[r2SCAN+rVV10] Ag4Bi3GeTe8 [R-3m]: N(EF) including spin-orbit coupling = 0.27 per eV per atom
[r2SCAN+rVV10] SrScBi intermetallic [I4/mmm]: N(EF) including spin-orbit coupling = 0.66 per eV per atom
[r2SCAN] La4Au9Al13 intermetallic [P-6m2]: N(EF) including spin-orbit coupling = 0.37 per eV per atom
[r2SCAN+rVV10] barium copper bismuth antimonide (BaCuBiSb) [P4/nmm]: N(EF) including spin-orbit coupling = 0.50 per eV per atom